First-principles data

At the r2SCAN+U level, Rb₃VO₈ (space group #121) shows a density ρ of 3.79 g/cc.
At the r2SCAN+rVV10 level, TcNa₂I₆ (space group #148) shows a density ρ of 4.69 g/cc, an energy relative to competing phases of 8 meV/atom and an E_coh of 2.72 eV per atom.